r2SCAN+rVV10 predicts that rhombohedral TeSe2(0001) surface (#166) (top layer Se, then Te, from the bulk band edges) has an E_vac − E_CBM of 5.21 eV.